Simulation summary

Within BEEF-vdW, ordered Cd0.5Hg0.5Se0.5Te0.5 in P3m1 is found to have a V/N of 34 Å³ per atom.
TaMoCo6 in I4mm was studied in EAM (force field), where its V/N equals 12 Å³ per atom.
Ta2TiO6 in Cm was studied in MACE-MPA-0 (machine-learned potential), where its V/N equals 12 Å³ per atom.
Within DFT (PBEsol), ordered AuIn0.5Ga0.5Te2 in I-42m is found to have a V/N of 31 Å³ per atom.